First-principles data

Crystal	Symmetry	System	Functional	Remark	Result
MnPd14Ag intermetallic	P4/mmm	neutral B_i, supercell size: 32 atoms, reference: pure elements	r2SCAN	-	formation energy E_f -1.2 eV
Mo4BSi	P4/mcc	(101) slab, thickness t = 5.5 Å	r2SCAN	-	surface energy per unit area 2.7 J m⁻²
Zr2AuAg	I4/mmm	(100) surface, 8.5 Å film	mTASK	doubtful	density of electronic states g(E) within roughly 0.2 eV on either side of the Fermi level 0.994 states/eV per atom
RhNi4Cu4 intermetallic	I4/mmm	(100) slab, thickness t = 7.6 Å	r2SCAN	-	work function φ 4.3 eV